First-principles data

We ran r2SCAN+rVV10 on the etch step (*Ge)(*GeH)2Ge(CH3) + HF(g) → (*Ge)(*GeH)GeF(CH3) + *GeH2 (HF breaking the Ge-Ge chain bond) on Ge(110), with one H on each top Ge atom (1.36 nm² cell) and found that its length of the new Ge-F bond in the product is 1.80 Å and its length of the new Ge-H bond in the product is 1.53 Å.